When GeSi2O6 (space group C2) is calculated with HSE06 hybrid DFT, the computed band-gap energy is 6.69 eV.
When ordered WSe₀.₅Te₁.₅ (space group P-3m1, trigonal) is calculated with rev-vdW-DF2, the computed band-gap energy is 0.53 eV.
We ran HSE06 hybrid DFT on ordered MoSe₀.₅Te₁.₅ (space group P3m1, trigonal) and found that its computed band-gap energy is 0.99 eV.
We ran DFT-LDA on Ga₃B₃N₅As (space group P3m1, trigonal) (-1.6% biaxial strain parallel to (0001)) and found that its computed band-gap energy is 0.00 eV.
When PdNiGe₂ (space group Pmn2₁, orthorhombic) (uniaxial strain ∥ [100]: +1%, transverse dimensions constant) is calculated with DFT (PBE), the computed band-gap energy is 0.00 eV.
We ran r2SCAN meta-GGA on ScBiAlInO₆ (space group R3, rhombohedral) and found that its computed band-gap energy is 3.37 eV.
When KBaTi₂O₆ (space group P4/mmm, tetragonal) is calculated with WC, the computed band-gap energy is 0.00 eV.
When tsumoite (bismuth monotelluride) is calculated with HSE06 hybrid DFT (remark: doubtful: the gap is so narrow that the bands may be crossed or inverted), the computed band-gap energy is 0.07 eV.